DFT results

Formula & Symmetry & System & Method & Remark & Result \\
\hline
amorphous indium-gallium oxide (1:5 In:Ga) & - & Ga atom (bonded to 4 O; 3.50 Å from the defect) at interstitial H (charge -1; as H on metal; nearest metals Ga at 1.6 Å, Ga at 2.9 Å, In at 3.4 Å, In at 3.4 Å and Ga at 3.5 Å) & DFT (r2SCAN) & such values missed their lab check; a learned potential made the glass; usually not the lowest form at this charge & quadrupole coupling C_Q of ⁷¹Ga 12.3 MHz; field-gradient asymmetry η 0.65 \\
the reactant complex of the gas-phase abstraction Co(acac)2 + NH2 → Co(CH3C(O)CHC(CH2)O)(acac) + NH3 & - & quintet; acac: acetylacetonate & ωB97X-D3(BJ) & - & entropy at 298 K and 1 bar relative to the separated reactants -133.9 J/(mol K); Co-N distance (additional bond between the two reactants) 1.85 Å; Co-N Mayer bond order (additional bond between the two reactants) 1.02; total Hirshfeld charge on the first reactant's atoms 0.04 e; net spin population on the first reactant's atoms 3.42 \\
(100) surface of Si$_{0.5}$Ge$_{0.5}$, reconstructed p(2×2) with buckled dimers and initially bare, after adsorbing 1.6 H per square nanometre & - & periodic surface cell, 1.23 nm² in area & r2SCAN+rVV10 & from a provisional projection; one random arrangement of the alloy & mean ICOHP of the intact back bonds to Ge, Si before the modification (surface Ge bonded to 1 H of the added atoms) -4.73 eV; mean ICOHP of the intact back bonds to Ge, Si after the modification (surface Ge bonded to 1 H of the added atoms) -5.11 eV \\
formation of CHOH* and O* from HCOOH* on the Ir(111) slab with EtCp preadsorbed at a surface density of 1.2 nm⁻² & - & slab area 1.61 × 10⁻¹⁴ cm² per cell & harmonic transition-state theory on RPBE//rev-vdW-DF2 & the reactant is unbound in this method, so this means little & log10 of the forward rate constant in s⁻¹ (200 °C) 1.9; log10 of the forward rate constant in s⁻¹ (300 °C) 3.6; log10 of the forward rate constant in s⁻¹ (400 °C) 4.9 \\
loss of one H atom from adsorbed CH$_3$CCH to the Al/Ru-terminated RuAl(110) surface, leaving CH$_2$CCH* and H* & - & - & harmonic transition-state theory on RPBE//rev-vdW-DF2 & - & log10 of the forward rate constant in s⁻¹ (200 °C) 4.3; log10 of the forward rate constant in s⁻¹ (300 °C) 5.8; log10 of the forward rate constant in s⁻¹ (400 °C) 6.9; log10 of the backward rate constant in s⁻¹ (300 °C, per site at unit coverages) 8.2; log10 of the reaction probability per collision from the gas (300 °C) 0.0 \\
rearranged bare monoclinic ZrO$_2$(001) after adsorption of 8.4 HBr/nm² & - & periodic surface cell, 1.07 nm² in area & r2SCAN+rVV10 & a rebuilt layer, which a real surface needn't reach & mean Bader charge before the modification (surface O bonded to 1 H of the added atoms) -1.26 e; mean Bader charge after the modification (surface O bonded to 1 H of the added atoms) -1.31 e; mean length of the intact back bonds to Zr before the modification (surface O bonded to 1 H of the added atoms) 2.002 Å; mean length of the intact back bonds to Zr after the modification (surface O bonded to 1 H of the added atoms) 2.143 Å \\
hydroxylated hexagonal La2O3(0001), with 10.0 OH per nm² & - & Ta atom (in C6H18N3Ta; bonded to 3 N, and to 3 O of the surface) of the adsorbed product of the step O-H* + O-Ta(NMe2)4* → (O)2Ta(NMe2)3* + HNMe2 (earlier: Ta(NMe2)5 binds at O-H and loses NMe2 as HNMe2), coverage 0.83 per nm² & r2SCAN on r2SCAN+rVV10 geometries & one of several forms of this termination; the surface is metastable, as it has a lower form; the product may have lower forms; a little less sure, as it converged slowly & Bader charge of Ta (with the core hole, counting its charge) 2.53 e; adsorbate's gain of Bader electrons with the core hole (which overstates the charge transfer) 0.53 \\
the reaction CoH(PF3)4* → Co(PF3)4* + H* on Co/Si-terminated CoSi(100) precovered with 2.6 PF3 per nm² & - & 1.56 nm² cell & rev-vdW-DF2 & this method missed its lab check on clean surfaces' barriers; the clean surface's value is doubtful & energy of the transition state less that on the clean surface, both relative to the gas 0.29 eV \\
B1 magnesia & - & lead substitutional on magnesium, charge state +2, free-carrier scattering neglected, defect concentration 1 × 10²⁰ cm⁻³ & r2SCAN + T-matrix and Boltzmann transport & this method missed its lab check on dopants that give free carriers; the defect's scattering is probably a little low & lattice thermal conductivity at 300 K (with only the defect's force-constant change) 45.6 W/(m K) \\
α-cristobalite SiO2(101) with 4.9 single silanols per nm² & - & band of the symmetric Ga-C stretch of CH3 bonded to Ga (mixed with the Ga-O stretch of O bonded to Ga and Si; motion of the slab's own bonds; 2 modes per cell) at the reacting site after the step O-SiMe3* + GaMe3 → O-GaMe2* + SiMe4 (earlier: SiMe3(NMe2) binds at O-H and loses NMe2 as HNMe2), 1.6 nm² cell & rev-vdW-DF2 & not checked against measurements; the product may have lower forms; less sure, as it couples to atoms that were held & infrared intensity (per cell, field normal to the surface) 11 km/mol \\
wurtzite zinc(II) oxide & #186 & copper substitutional on zinc, defect charge +1, spin magnetic moment 2 μ$_B$ & DFT (PBEsol) & its small supercell probably lowers the symmetry; from a small supercell, whose images affect the defect strongly; sensitive to a small gap between the defect's levels & stretching force constant between Cu and O (the 2 nearest O) 5.4 eV/Å²; stretching force constant between Cu and O (the 3rd nearest O) 4.8 eV/Å²; stretching force constant between Cu and O (the 4th nearest O) 4.5 eV/Å² \\
bare AlN(10-10) & - & Cl atom (in Cl3Si; bonded to Si; Cl-Si 2.02 Å; one of 2 alike) of the adsorbed product of the step Si2Cl6 → SiCl3* + SiCl3* (SiCl3 = trichlorosilyl), coverage 1.08 per nm² & PBEsol ΔSCF on r2SCAN+rVV10 geometries & its lab check passed, but had no case like this; the product may have lower forms & core-level Cl 2p3/2 binding energy (from the vacuum level of the adsorbate-free surface, calibrated to one measured line) 205.10 eV \\
Be-doped 3C-SiC (F-43m) with 3.12% of the Si sites substituted (1.5×10²¹ cm⁻³) & - & periodically repeated neutral impurity with 3m point symmetry, at the pure host's r2SCAN lattice constants, SOC not included & HSE06 on r2SCAN geometries & not checked against measurements & computed band gap of the undoped host 2.223 eV \\
rhombohedral aluminium oxide (Al$_2$O$_3$) & #167 & cleavage along a (01$\bar{1}$2) plane doped with Si at Al sites, corundum-type structure, 2.05 Si per nm² or 1 per 2 primitive cells of the plane, neutral cell, cut between atomic planes 1.35 Å apart, with O outermost on both sides, with Si on the relaxed surface after cleaving & DFT (r2SCAN) & - & Bader charge of Si 2.43 e; shortest Si-O distance 1.689 Å; height of Si above the outermost host atom -0.18 Å; magnetic moment of Si 0.29 μB \\
amorphous gallium-zinc oxide (1:1 Ga:Zn) & - & Ga atom (bonded to 5 O at 1.86 to 2.11 Å), pristine, quenched model 7 & HSE06 on r2SCAN geometries & such values missed their lab check; a learned potential made the glass & quadrupole coupling C_Q of ⁷¹Ga 17.3 MHz \\
orthorhombic antipolar ZrO$_2$ (space group No. 61, Pbca) containing lanthanum on 6.25% and tungsten on 3.12% of its cation sites & - & σ = 0, single SQS configuration, Zr$_{29}$La$_2$WO$_{64}$ & HSE06 on r2SCAN+rVV10 geometries & not checked against measurements & highest filled level relative to the polar Pca21 phase's (aligned at the anions) -0.06 eV; lowest empty level relative to the polar Pca21 phase's (aligned at the anions) -0.08 eV \\
layered hexagonal (held flat) Zn0.67Mg0.33O with Ce on 2.08% of the cation sites and compensating vacancies on 2.08% of the cation sites & - & stress-free, one quasi-random Zn30Mg16CeO48 cell & r2SCAN+rVV10 & - & effective coordination number of O 4.5; mean bond length of O 2.035 Å \\
6-layer WSe$_2$ stacked AbA BcB AbA CaC BcB CaC from bottom to top & - & site letters run upward through the stack, cations lowercase and anions uppercase & r2SCAN+rVV10 & - & spacing between the facing atomic planes of layers 1 and 2 (from the bottom) 3.273 Å; spacing between the facing atomic planes of layers 2 and 3 (from the bottom) 3.264 Å; spacing between the facing atomic planes of layers 3 and 4 (from the bottom) 3.264 Å; spacing between the facing atomic planes of layers 4 and 5 (from the bottom) 3.264 Å; spacing between the facing atomic planes of layers 5 and 6 (from the bottom) 3.273 Å \\
rearranged configuration of F- and NH-bearing amorphous Si$_3$N$_4$ & - & one impact of a neutral 25 eV Ne atom, 0° incidence, line of flight 1.77 Å from H located 0.7 Å above the top and 1.30 Å from N located at the top, surface temperature 0 K, depths relative to the host's highest atom, below positive & r2SCAN molecular dynamics & one trajectory, not a mean; a learned potential made the glass & gain in potential energy (at 146.7 fs) 8.40 eV; gain in potential energy (at 186.9 fs) 8.00 eV \\
rearranged form of amorphous HfO2 with F, then modified (added HF: 3.3 per nm²) & - & recoil ejection of OH from the surface, kick along the outward normal to the group OH as a whole, which has 3 O-Hf bonds to the surface and whose O lies 3.07 Å below the highest atom, 1.19 nm² cell at 0 K, one trajectory after a recoil of 8.114 eV & r2SCAN molecular dynamics & a learned potential made the glass & rise of the OH (at 77.11 fs) 3.51 Å; rise of the OH (at 98.53 fs) 4.00 Å \\
sphalerite zinc(II) selenide & - & germanium substitutional on zinc, charge +2, atom: Ge with 4 Se at 2.41 Å, part of the defect & HSE06 ΔSCF on r2SCAN geometries & such values missed their lab check & core-level Ge 2p binding-energy shift (relative to Ge on Zn's site at charge 0) 2.15 eV \\
Au_1 on W(100) & - & - & r2SCAN+rVV10 & this method missed its lab check on barriers; the program warned about an electronic state; the slab's magnetism may be an artefact & hopping diffusion barrier in the second easiest direction 0.493 eV \\
amorphous gallium-zinc oxide (2:1 Ga:Zn) & - & O atom (bonded to 2 Ga and 1 Zn; 2.65 Å from the defect) at interstitial H (charge +1; as a hydroxyl; nearest metals Ga at 2.3 Å, Ga at 2.6 Å, Ga at 2.7 Å, Ga at 3.1 Å and Ga at 3.3 Å) & DFT (r2SCAN) & such values missed their lab check; a learned potential made the glass; includes a lasting rearrangement of the glass & quadrupole coupling C_Q of ¹⁷O 5.35 MHz; field-gradient asymmetry η 0.62 \\
electron-impact ionization of gaseous MoCl$_5$(py) with loss of a neutral Cl atom, giving the MoCl$_4$(py)⁺ cation and 2 outgoing electrons & - & py: pyridine & ωB97M-V//ωB97X-D3(BJ) & not checked against measurements & thermochemical threshold energy at 0 K 9.85 eV \\